Simulation summary

formula  space group  functional  remark  result
cubic RbCo3Ru4O12  Im-3, #204  DFT (r2SCAN)  -  mean atomic volume 10 Å³ per atom
tetragonal SrCo2GeO6  I4mm, #107  r2SCAN+U  -  theoretical density 4.78 g/cc; energy above the convex hull of competing phases 185 meV atom⁻¹
Pd5C3Bi  C2/c  DFT (r2SCAN)  -  net magnetic moment μ 0.0 Bohr magnetons per atom
tetragonal Ti4Mo  I4/m, #87  DFT-PBEsol  -  formation energy per atom 0.0 eV per atom
cubic Hg2GeSe4  Fd-3m, #227  r2SCAN+rVV10  -  net magnetic moment μ 0.0 Bohr magnetons per atom
orthorhombic Rh2Pd3Bi4  Amm2, #38  r2SCAN+rVV10  -  mean atomic volume 20 Å³ per atom
rhombohedral Y5N4  R-3m, #166  DFT (r2SCAN)  the magnetic order is undecided  maximum on-site magnetic moment 0.11 μB; saturation magnetic polarisation Js 0.05 T; absolute spin polarisation at the Fermi level 8 %
orthorhombic NaAgCuAuS2  Fddd, #70  DFT (r2SCAN)  -  mean atomic volume 20 Å³ per atom